DFT results

PBE run on La4Hf3TiO14 (space group R-3m) (remark: doubtful: it includes the strain energy of another functional's geometry) finished: excess enthalpy over a mechanical mixture of Fd-3m La2Hf2O7 and Fd-3m La2Ti2O7 = 2.315 meV/atom
PBE0@PBE run on MoSeTe (space group P-3m1), sheet, 2 layers finished: EA = 2.94 eV
PBEsol run on ZnCdGaAl3O8 (space group R3m) finished: a-axis lattice constant = 5.842 Å, c lattice constant = 14.54 Å
SevenNet-l3i5 (machine-learned potential) run on tetragonal Ca3BN3 (space group P4/mmm, No. 123) finished: heat of formation = -1.12 eV/atom